According to DD-PBE0 on HSE06 geometries, C on N's site next to S on N's site in wurtzite AlN [P63mc] (charge +1, spin 1/2, about Cs symmetry, nucleus: Al with 3 N at 1.87 to 1.89 Å and 1 C at 2.03 Å, 2.03 Å from the atom with the most spin) (remark: the isotropic part lacks core polarization) has an isotropic ²⁷Al HFCC of 46.1 MHz and a ²⁷Al anisotropic hyperfine constant b (A∥ = a + 2b) of 15.5 MHz.

At the r2SCAN on HSE06 geometries level, a C–Ca defect pair (C_{O}–Ca_{Al}) in alpha-Al2O3 [R-3c, No. 167] (charge 0, spin 1/2, about C1 symmetry, nucleus: Al with 5 O at 1.85 to 1.99 Å and 1 C at 2.14 Å, 2.14 Å from the atom with the most spin) (remark: this charge is never the stable one; the isotropic part lacks core polarization) shows an isotropic ²⁷Al HFCC of 62.8 MHz and a ²⁷Al anisotropic hyperfine constant b (A∥ = a + 2b) of 7.60 MHz.